Computed values

Task: estimate the r2SCAN ΔSCF on r2SCAN+rVV10 geometries result for a surface Hf atom (bonded to 6 O, and to O of the adsorbate; 1.8 Å below the adsorbate-free surface's top heavy atom) beside intact adsorbed COS on hydroxylated monoclinic HfO2(-111), with 2.3 terminal OH and 2.3 bridging OH per nm² (coverage 0.76 per nm²) (remark: its lab check passed, but had no case like this; at best metastable, as a reacted form is lower; less sure for a transition metal in a compound).
Answer: Hf 4f7/2 binding energy shift relative to the substrate peak 0.27 eV, Hf 4f7/2 initial-state shift vs. the substrate line 0.22 eV and final-state contribution to the Hf 4f7/2 core-level shift relative to the substrate peak 0.05 eV